CsVSe3 in C2221 by GGA-PBEsol → lowest optical-branch frequency at the BZ center (negative for an imaginary mode) 41.10 cm-1
VHf4S8Se2 in Cm by r2SCAN+D3(BJ) → computed band gap 0.20 eV
HfZr3S4Se4 in P3, Sb substituting for S (next to 1 Hf and 2 Zr), 1 in 12 by rMS-RPBEl (remark: doubtful: the moment doesn't fit the electron count, so bands are partly filled on this k-mesh) → total magnetic moment per cell 0.745 μB, maximum local spin moment 0.130 μB
AgPd2Y4 in R-3m by r2SCAN meta-GGA → formation energy -0.57 eV per atom
YO2(010) slab in C2/m, 9.3 Å film by r2SCAN meta-GGA → EA 0.99 eV
Ni3Si4 in R-3m by r2SCAN meta-GGA → atomic volume 12.8 A^3/atom
GaAu4Hf, film, in (100) orientation,, about 7 Å thick ({110} on the underlying tetragonal axes), with Ni for the outermost Au by DFT-LDA (remark: doubtful) → density of states within about 0.2 eV of the Fermi energy 0.691 states/eV per atom
AuAsTe(001) slab in C2/m, 13.1 Å film by SCAN+rVV10 → work function φ 4.72 eV
Ge3SiC4 in Pm, neutral antisite C on the Ge sublattice (C_Ge) (1-fold site), 32-atom cell by LAK → density of states within about 0.4 eV of the Fermi energy 0.202 states/eV per atom
indium phosphide(001) slab in P4_2/mnm, 10.4 Å film by HSE06 hybrid DFT → E_vac − E_VBM 5.51 eV; vs lab value: InP (F-43m): ionisation energy = 5.7 eV (sum of gap and electron affinity)
Cd2RbCsSb2 in P-3m1 by HSE06 hybrid DFT → computed largest gap near E_F 0.701 eV, computed electronic gap between occupied and empty levels 0.701 eV
Hf4InGa in P4/mcc, neutral In vacancy, 24-atom cell, from the pure elements by r2SCAN+SOC (remark: doubtful: it includes the strain energy of another functional's geometry) → formation energy E_f 1.47 eV